DFT results

r2SCAN+rVV10//rev-vdW-DF2 predicts that the reaction CCCHO* → HCO* + C2* on Mo(111) (remark: the same calculation in rev-vdW-DF2 missed its lab check) has an activation energy from the adsorbed reactant of 0.35 eV.